With rev-vdW-DF2, we obtain for the reaction Rh(EtCp)(cod)* + O* → Rh(cyclo[C(CHCH3)CHCHCHCH])(cod)* + OH* on Rh(211) precovered with 7.9 O per nm² (1.78 nm² cell, cod: 1,5-cyclooctadiene) (remark: this method missed its lab check on clean surfaces' barriers; the layer rearranges into a higher form than its reference, and a lower one may exist) an activation barrier from the separately adsorbed reactants of 1.39 eV.